DFT results

formula; space group; method; result
Ta2AuAl3; #194; DFT-r2SCAN; "Ta 5d orbital occupancy per atom 4.2; mean energy of the filled tantalum 5d states measured from the Fermi level -2.08 eV; Au 5d orbital occupancy per atom 9.5; mean energy of the filled gold 5d states measured from the Fermi level -6.54 eV; Al 3p orbital occupancy per atom 2.4; mean energy of the filled aluminum 3p states measured from the Fermi level -4.33 eV"
Ga6Al5; #12; DFT-r2SCAN; "Ga 4s orbital occupancy per atom 1.2; mean energy of the filled gallium 4s states measured from the Fermi level -5.65 eV; Ga 4p orbital occupancy per atom 1.9; mean energy of the filled gallium 4p states measured from the Fermi level -4.06 eV; Al 3p orbital occupancy per atom 1.9; mean energy of the filled aluminum 3p states measured from the Fermi level -4.64 eV"
miguelromeroite (Mn5(HAsO4)2(AsO4)2·4H2O); -; r2SCAN+U; "Mn 3d orbital occupancy per atom 5.2; mean energy of the filled manganese 3d states measured from the valence band edge -2.18 eV; H 1s orbital occupancy per atom 0.4; mean energy of the filled hydrogen 1s states measured from the valence band edge -8.39 eV; As 4s orbital occupancy per atom 0.5; mean energy of the filled arsenic 4s states measured from the valence band edge -9.87 eV"
NaGeSbO5; #15; DFT-r2SCAN; "Sb 5p orbital occupancy per atom 1.1; mean energy of the filled antimony 5p states measured from the valence band edge -4.76 eV; O 2p orbital occupancy per atom 5.1; mean energy of the filled oxygen 2p states measured from the valence band edge -2.18 eV"
YRuP; Pnma; DFT-r2SCAN; "Y 4d orbital occupancy per atom 2.2; mean energy of the filled yttrium 4d states measured from the Fermi level -2.67 eV; Ru 4d orbital occupancy per atom 7.5; mean energy of the filled ruthenium 4d states measured from the Fermi level -2.41 eV; P 3p orbital occupancy per atom 3.6; mean energy of the filled phosphorus 3p states measured from the Fermi level -4.40 eV"
Zr5Nb2; #139; DFT-r2SCAN; "Zr 4d orbital occupancy per atom 3.1; mean energy of the filled zirconium 4d states measured from the Fermi level -1.37 eV; Nb 4d orbital occupancy per atom 4.3; mean energy of the filled niobium 4d states measured from the Fermi level -1.66 eV"
Ca2Rh4InGa3; P-4m2; DFT-r2SCAN; "Ga 4s orbital occupancy per atom 1.2; mean energy of the filled gallium 4s states measured from the Fermi level -6.72 eV; Ga 4p orbital occupancy per atom 2.2; mean energy of the filled gallium 4p states measured from the Fermi level -2.88 eV"
CaCuZnSn2; I-4m2; DFT-r2SCAN; "Cu 3d orbital occupancy per atom 9.8; mean energy of the filled copper 3d states measured from the Fermi level -3.24 eV; Zn 3d orbital occupancy per atom 10; mean energy of the filled zinc 3d states measured from the Fermi level -7.95 eV; Sn 5s orbital occupancy per atom 1.6; mean energy of the filled tin 5s states measured from the Fermi level -7.96 eV"
C11H12ClNO4; #2; r2SCAN+rVV10; "N 2p orbital occupancy per atom 3.5; mean energy of the filled nitrogen 2p states measured from the valence band edge -6.83 eV; Cl 3p orbital occupancy per atom 5.7; mean energy of the filled chlorine 3p states measured from the valence band edge -0.91 eV"
KMn4(PO4)3; #62; r2SCAN+U; "K 3p orbital occupancy per atom 6.0; mean energy of the filled potassium 3p states measured from the valence band edge -12.37 eV; Mn 3d orbital occupancy per atom 5.2; mean energy of the filled manganese 3d states measured from the valence band edge -2.60 eV; P 3p orbital occupancy per atom 1.0; mean energy of the filled phosphorus 3p states measured from the valence band edge -6.48 eV"
Hf6In2N; P-3m1; DFT-r2SCAN; "N 2p orbital occupancy per atom 4.1; mean energy of the filled nitrogen 2p states measured from the Fermi level -5.44 eV"
KNpF8; #129; DFT-r2SCAN; "K 3p orbital occupancy per atom 6.0; mean energy of the filled potassium 3p states measured from the valence band edge -8.91 eV; Np 6d orbital occupancy per atom 1.3; mean energy of the filled neptunium 6d states measured from the valence band edge -3.13 eV; Np 5f orbital occupancy per atom 3.2; mean energy of the filled neptunium 5f states measured from the valence band edge -2.19 eV"
Li2HfS3; #12; DFT-r2SCAN; "Hf 5d orbital occupancy per atom 2.6; S 3p orbital occupancy per atom 4.9; mean energy of the filled sulfur 3p states measured from the valence band edge -2.13 eV"
BaLa4Cr4TiO15; #15; r2SCAN+U; "Ba 5p orbital occupancy per atom 5.8; mean energy of the filled barium 5p states measured from the valence band edge -11.10 eV; La 5d orbital occupancy per atom 1.1; mean energy of the filled lanthanum 5d states measured from the valence band edge -3.56 eV; La 4f orbital occupancy per atom 0.2; mean energy of the filled lanthanum 4f states measured from the valence band edge -2.59 eV"
Ti4AlCN2; P63/mmc; DFT-r2SCAN; "Ti 3d orbital occupancy per atom 2.7; mean energy of the filled titanium 3d states measured from the Fermi level -3.01 eV; Al 3p orbital occupancy per atom 2.3; mean energy of the filled aluminum 3p states measured from the Fermi level -2.76 eV; C 2p orbital occupancy per atom 3.4; mean energy of the filled carbon 2p states measured from the Fermi level -3.57 eV"
Cs2Sc2US6; #12; r2SCAN+rVV10; "S 3p orbital occupancy per atom 4.8; mean energy of the filled sulfur 3p states measured from the valence band edge -2.85 eV"
CuAl2Cr3S8; #160; DFT-r2SCAN; "Cu 3d orbital occupancy per atom 9.7; mean energy of the filled copper 3d states measured from the valence band edge -1.56 eV; Al 3p orbital occupancy per atom 1.6; Cr 3d orbital occupancy per atom 4.7; mean energy of the filled chromium 3d states measured from the valence band edge -2.37 eV; S 3p orbital occupancy per atom 4.7"
SrPtGeSi; #63; DFT-r2SCAN; "Pt 5d orbital occupancy per atom 9.0; mean energy of the filled platinum 5d states measured from the Fermi level -4.26 eV; Ge 4s orbital occupancy per atom 1.5; mean energy of the filled germanium 4s states measured from the Fermi level -8.66 eV; Ge 4p orbital occupancy per atom 3.2; mean energy of the filled germanium 4p states measured from the Fermi level -2.74 eV"
ScGeNbO6; #102; DFT-r2SCAN; "Nb 4d orbital occupancy per atom 2.5; mean energy of the filled niobium 4d states measured from the valence band edge -4.05 eV; O 2p orbital occupancy per atom 4.9; mean energy of the filled oxygen 2p states measured from the valence band edge -2.74 eV"
ordered Bi2TeO8ICl; #9; DFT-r2SCAN; "Te 5p orbital occupancy per atom 1.2; mean energy of the filled tellurium 5p states measured from the valence band edge -5.45 eV; I 5p orbital occupancy per atom 2.3; mean energy of the filled iodine 5p states measured from the valence band edge -5.01 eV; Cl 3p orbital occupancy per atom 5.5; mean energy of the filled chlorine 3p states measured from the valence band edge -1.23 eV"
TaW2Mo; #44; DFT-r2SCAN; "Ta 5d orbital occupancy per atom 4.0; mean energy of the filled tantalum 5d states measured from the Fermi level -2.51 eV; W 5d orbital occupancy per atom 4.9; mean energy of the filled tungsten 5d states measured from the Fermi level -2.63 eV; Mo 4d orbital occupancy per atom 5.2; mean energy of the filled molybdenum 4d states measured from the Fermi level -2.62 eV"
Hf6N; #162; DFT-r2SCAN; "Hf 5d orbital occupancy per atom 2.9; mean energy of the filled hafnium 5d states measured from the Fermi level -1.69 eV; N 2p orbital occupancy per atom 4.1; mean energy of the filled nitrogen 2p states measured from the Fermi level -5.17 eV"
La2Pd4Zn5; #69; DFT-r2SCAN; "La 5d orbital occupancy per atom 2.4; mean energy of the filled lanthanum 5d states measured from the Fermi level -2.30 eV; La 4f orbital occupancy per atom 0.2; mean energy of the filled lanthanum 4f states measured from the Fermi level -2.28 eV; Pd 4d orbital occupancy per atom 9.4; mean energy of the filled palladium 4d states measured from the Fermi level -3.18 eV"
SrRh6Si3As; #187; DFT-r2SCAN; "As 4p orbital occupancy per atom 3.3; mean energy of the filled arsenic 4p states measured from the Fermi level -5.70 eV"